Calculated properties

Co on Ti's site in rutile TiO2 (P42/mnm) (charge +1, spin 1, about C1 symmetry, nucleus: Co with 6 O at 1.81 to 1.92 Å, part of the defect, 1.81 Å from the atom with the most spin) was studied in r2SCAN on HSE06 geometries (remark: transition-metal guests' couplings missed their lab check; this charge is never the stable one; the orbital term is left out, and may be large; in a test radical the isotropic part was over 25% off the all-electron value), where its one-third of the trace of the ⁵⁹Co hyperfine tensor equals -74.9 MHz and its anisotropic ⁵⁹Co hyperfine parameter b (A∥ = a + 2b) equals -38.2 MHz.